First-principles data

CdAl2SnO6 (cadmium aluminum tin oxide) in P-3m1, No. 164 by SG4 -> calculated band gap 0.00 eV
palladium silicide in R-3m, No. 166 by HSE -> calculated band gap 0.00 eV [measured: Pd2Si (P-62m): band gap 0 eV (a metal, no gap)]